methylated amorphous SiO2 (a model of SiOCH), with 2.8 Si-CH3 and 1.4 OH per nm², (benzene)(1,3-cyclohexadiene)ruthenium adsorbed, 1.45 nm² cell
functional: rev-vdW-DF2//r2SCAN+rVV10
remark: not checked against measurements; one patch of a glass that a learned potential made; the slab may have a lower form
molecular adsorption energy (negative if bound): -0.69 eV

bare W(110) slab, HfI4 adsorbed on a full inhibitor layer of acetic acid (bound by AcOH → C2H3O2* + ½ H2; 7.4 per nm²), less one molecule per cell,, in-plane cell area 1.48 nm²
functional: rev-vdW-DF2//r2SCAN+rVV10
remark: not checked against measurements
molecular adsorption energy (negative if bound): -0.47 eV

bare Ru(0001), H2 adsorbed on a full inhibitor layer of acetic acid (bound by AcOH → C2H3O2* + ½ H2; 7.6 per nm²), 1.57 nm² cell
functional: rev-vdW-DF2//r2SCAN+rVV10
remark: r2SCAN+rVV10 missed its lab check on layers' densities and losses; includes a rearrangement of the surface
molecular adsorption energy (negative if bound): -0.01 eV

amorphous Al2O3 film surface with an areal OH density of 7.2/nm², MoCl5 adsorbed on a full inhibitor layer of ethanethiol (bound by EtSH + OH* → C2H5S* + H2O; 4.5 per nm²), less one molecule per cell,, in-plane cell area 1.11 nm²
functional: rev-vdW-DF2//r2SCAN+rVV10
remark: not checked against measurements; one patch of a glass that a learned potential made; the slab has a lower form
molecular adsorption energy (negative if bound): -1.29 eV

amorphous Si3N4 film surface with NH2 and NH site densities of 4.3 and 4.3 nm⁻², respectively, MoO2Cl2 adsorbed on a full inhibitor layer of CF3COOH (bound by CF3COOH + NH2* → C2O2F3* + NH3; 3.4 per nm²), in-plane cell area 1.16 nm²
functional: optB88-vdW//r2SCAN+rVV10
remark: not checked against measurements; one patch of a glass that a learned potential made; the slab has a lower form
molecular adsorption energy (negative if bound): -0.83 eV

TiN(111) capped with a complete F layer in place of the next N layer, aniline adsorbed, in-plane cell area 0.93 nm²
functional: RPBE//r2SCAN+rVV10
remark: not checked against measurements
molecular adsorption energy (negative if bound): 0.34 eV

bare a-HfO2, MoO2Cl2 adsorbed on a full inhibitor layer of butanethiol (bound by BuSH → C4H9S* + H*; 0.8 per nm²), in-plane cell area 1.19 nm²
functional: rev-vdW-DF2//r2SCAN+rVV10
remark: not checked against measurements; one patch of a glass that a learned potential made
molecular adsorption energy (negative if bound): -2.09 eV

bare Cu(111) slab, 1-hexyne adsorbed, in-plane cell area 0.88 nm²
functional: optB88-vdW//r2SCAN+rVV10
remark: not checked against measurements
molecular adsorption energy (negative if bound): -1.49 eV

amorphous TiO2 film surface with an areal OH density of 4.1/nm², HfCl4 adsorbed on a full inhibitor layer of 3-hexyne (bound by hexyne + H* → C6H11*; 2.7 per nm²), less one molecule per cell,, in-plane cell area 1.46 nm²
functional: optB88-vdW//r2SCAN+rVV10
remark: not checked against measurements; one patch of a glass that a learned potential made
molecular adsorption energy (negative if bound): -2.16 eV

bare Mo(110) slab, butanethiol adsorbed, in-plane cell area 1.12 nm²
functional: rev-vdW-DF2//r2SCAN+rVV10
remark: this method missed its lab check on desorption
molecular adsorption energy (negative if bound): -1.85 eV